Simulation summary

Q: What does r²SCAN+SOC give for trigonal RhSrSbO₆ (space group P312, trigonal)?
A: The magnetic anisotropy energy density is -6.83 MJ/m³ and the magnetic anisotropy energy (MAE) is -5.5 meV per magnetic atom.

Q: What does r²SCAN+SOC give for orthorhombic Mn₅Si (space group Cmmm, orthorhombic)?
A: The magnetic anisotropy energy density is 0.041 MJ/m³ and the magnetic anisotropy energy (MAE) is 0.0041 meV per magnetic atom.

Q: What does r²SCAN+SOC give for tetragonal Ga₃Rh₄Fe (space group P4/mmm, tetragonal)?
A: The magnetic anisotropy energy density is -0.25 MJ/m³ and the magnetic anisotropy energy (MAE) is -0.17 meV per magnetic atom.

Q: What does r²SCAN+SOC give for tetragonal Mn₆VGe (space group P4/mmm, tetragonal)?
A: The magnetic anisotropy energy density is -0.026 MJ/m³ and the magnetic anisotropy energy (MAE) is -0.0027 meV per magnetic atom.

Q: What does r²SCAN+SOC give for BaRh2SnSb (space group P4/nmm)?
A: The magnetic anisotropy energy density is 0.12 MJ/m³ and the magnetic anisotropy energy (MAE) is 0.090 meV per magnetic atom.

Task: estimate the r²SCAN+SOC result for tetragonal CuCo₂Sc₂ (space group P4/mbm, tetragonal).
Answer: magnetic anisotropy energy density -0.73 MJ/m³ and magnetic anisotropy energy (MAE) -0.18 meV per magnetic atom

Task: estimate the r²SCAN+SOC result for orthorhombic WCrIn₂O₈ (space group Cmmm, orthorhombic).
Answer: magnetic anisotropy energy density 0.15 MJ/m³ and magnetic anisotropy energy (MAE) 0.13 meV per magnetic atom

Q: What does r²SCAN+SOC give for hexagonal Co₃W (space group P-6m2, hexagonal)?
A: The magnetic anisotropy energy density is -8.50 MJ/m³ and the magnetic anisotropy energy (MAE) is -0.87 meV per magnetic atom.

Q: What does r²SCAN+SOC give for tetragonal RhFe₄ (space group I4/m, tetragonal)?
A: The magnetic anisotropy energy density is 0.17 MJ/m³, the magnetic anisotropy energy (MAE) is 0.017 meV per magnetic atom, the magnetocrystalline anisotropy field μ₀H_A is 0.19 T, the magnetic hardness parameter κ is 0.20 and the upper limit of the energy product is 318 kJ/m³.

Task: estimate the r²SCAN+SOC result for orthorhombic ZnNi₅Fe₆ (space group Cmmm, orthorhombic).
Answer: magnetic anisotropy energy density 0.39 MJ/m³, magnetic anisotropy energy (MAE) 0.030 meV per magnetic atom, magnetocrystalline anisotropy field μ₀H_A 0.56 T, magnetic hardness parameter κ 0.40 and upper limit of the energy product 524 kJ/m³

Q: What does r²SCAN+SOC give for hexagonal Ga₂Co₃Y (space group P6/mmm, hexagonal)?
A: The magnetic anisotropy energy density is -0.23 MJ/m³ and the magnetic anisotropy energy (MAE) is -0.043 meV per magnetic atom.

Task: estimate the r²SCAN+SOC result for monoclinic Ti₂AlTe₄ (space group C2/m, monoclinic).
Answer: magnetic anisotropy energy density 0.087 MJ/m³ and magnetic anisotropy energy (MAE) 0.048 meV per magnetic atom

Q: What does r²SCAN+SOC give for tetragonal RhCoHf₂ (space group P4/mmm, tetragonal)?
A: The magnetic anisotropy energy density is 0.76 MJ/m³ and the magnetic anisotropy energy (MAE) is 0.31 meV per magnetic atom.

Q: What does r²SCAN+SOC give for tetragonal AlFe₆Si (space group P4/mmm, tetragonal)?
A: The magnetic anisotropy energy density is 0.14 MJ/m³, the magnetic anisotropy energy (MAE) is 0.014 meV per magnetic atom, the magnetocrystalline anisotropy field μ₀H_A is 0.20 T, the magnetic hardness parameter κ is 0.24 and the upper limit of the energy product is 251 kJ/m³.

Q: What does r²SCAN+SOC give for tetragonal Mn₅CrV₄ (space group P4/mmm, tetragonal)?
A: The magnetic anisotropy energy density is 0.068 MJ/m³ and the magnetic anisotropy energy (MAE) is 0.0058 meV per magnetic atom.

Q: What does r²SCAN+SOC give for monoclinic Pt₄Pd₃V (space group C2/m, monoclinic)?
A: The magnetic anisotropy energy density is 0.19 MJ/m³ and the magnetic anisotropy energy (MAE) is 0.14 meV per magnetic atom.